{"compound": "Hf2AlTiC4", "space_group": "Pmmm", "system": "+0.5% uniaxial strain along [100]", "method": "BLYP", "electronic DOS in a window of about ±0.2 eV centered on the Fermi energy [states/eV per atom]": 0.331}
{"compound": "trigonal InGaAsSb", "space_group": "P3m1, no. 156", "system": "under biaxial strain of +1% in the (0001) plane", "method": "DFT (PBE)", "mean atomic volume [Å³ per atom]": 30.5}
{"compound": "Y2CrMnO6", "space_group": "P-6m2", "method": "MACE-MPA-0 (machine-learned potential)", "min. optical phonon freq. at Γ (imag. as negative) [1/cm]": 73.05}
{"compound": "4H-ZnS", "space_group": "P63mc", "system": "started as P63mc (form 2)", "method": "PET-OMat-S (machine-learned potential)", "relative energy E_rel vs. the P63mc (form 1) polymorph [meV atom⁻¹]": 0.63}